First-principles data

At the TM level, a sheet of Zr3NbSe8 [R-3m] (1 layer) shows a density of states within about 0.2 eV of the Fermi level of 0.395 states/eV per atom.
At the r2SCAN+SOC level, As₂Mo (1 0 0) [No. 36] (d_slab = 9.7 Å) shows a density of states within about 0.2 eV of the Fermi level of 0.676 states/eV per atom.